Computed values

r2SCAN+rVV10 run on HgVO₃ (011̄) surface [#2] finished: VBM depth below vacuum = 7.45 eV
r2SCAN meta-GGA run on AgAu₂Sc₂InO₆ (113) surface [#12] finished: VBM depth below vacuum = 5.25 eV
r2SCAN+rVV10 run on K2Sr3Ti4O11F2 [I4/mmm], (001) surface finished: VBM depth below vacuum = 3.70 eV
r2SCAN meta-GGA run on ZrGeO4 [I41/amd], (100) surface finished: VBM depth below vacuum = 7.57 eV
r2SCAN meta-GGA run on dysprosium pyrogermanate pyrochlore (211) surface (remark: 4f levels left out) finished: VBM depth below vacuum = 5.82 eV
r2SCAN+rVV10 run on Cs₂Cu₃Au₃S₄ (001) surface [#2] finished: VBM depth below vacuum = 3.19 eV
r2SCAN+U+rVV10 run on Y₂Cu₂O₅ (110) surface [#33] finished: VBM depth below vacuum = 4.46 eV
r2SCAN meta-GGA run on Zn₂SnSiN₄ (010) surface [#31] finished: VBM depth below vacuum = 5.39 eV
r2SCAN+rVV10 run on AlAs [P63mc], (11-20) surface finished: VBM depth below vacuum = 5.70 eV; vs lab value: AlAs (F-43m): ionisation energy = 6 eV
r2SCAN meta-GGA run on Pb2CuBS4 [I-4], (100) surface finished: VBM depth below vacuum = 5.12 eV
r2SCAN+rVV10 run on Hg3BeSe4 [I-42m], (001) surface finished: VBM depth below vacuum = 5.53 eV
r2SCAN+rVV10 run on Rb4Sc3Sb3Se8 [P-3m1], (01-16) surface finished: VBM depth below vacuum = 3.75 eV
r2SCAN+rVV10 run on 3R-copper indium oxide (011̄2) surface finished: VBM depth below vacuum = 4.93 eV
r2SCAN+U run on MnHfO₃ (112̄0) surface [#161] finished: VBM depth below vacuum = 5.72 eV
r2SCAN meta-GGA run on LiSr₄BiTe₃ (001) surface [#59] finished: VBM depth below vacuum = 4.32 eV
r2SCAN meta-GGA run on Sr2ZnWO6 [P21/c], (010) surface finished: VBM depth below vacuum = 6.17 eV
r2SCAN+rVV10 run on Y₂PtTe₂ (0001) surface [#164] finished: VBM depth below vacuum = 5.82 eV
r2SCAN+rVV10 run on LaGeSe₃ (0001) surface [#148] finished: VBM depth below vacuum = 6.31 eV
r2SCAN+U+rVV10 run on GeMoO₅ (001) surface [#85] finished: VBM depth below vacuum = 8.92 eV
r2SCAN meta-GGA run on BaV₂WO₆ (100) surface [#38] finished: VBM depth below vacuum = 1.89 eV
r2SCAN+rVV10 run on Pd2Te3S [P21], (001) surface finished: VBM depth below vacuum = 4.76 eV
r2SCAN meta-GGA run on Cu2SiO3 [Cmc21], (100) surface finished: VBM depth below vacuum = 4.97 eV
r2SCAN meta-GGA run on SnMoO₄ (201) surface [#198] finished: VBM depth below vacuum = 6.54 eV
r2SCAN meta-GGA run on Cu₂Nb₈O₂₁ (010) surface [#12] finished: VBM depth below vacuum = 5.81 eV